Calculated properties

Task: estimate the r²SCAN+D3(BJ) result for an isolated sheet of Bi<sub>2</sub>Sb<sub>4</sub>S<sub>4</sub>Te<sub>5</sub> (Cm, #8) (1-layer-thick film).
Answer: theoretical energy gap 0.7 eV